DFT results

A sheet of ScSb3SeTe5 in Cm (1 layer) was studied in PBE+D3(BJ), where its formation energy equals -0.3 eV per atom.